## B2 IrAl in Pm-3m
DFT (r2SCAN) results
resistivity ρ at 300 K: 3.3 μΩ cm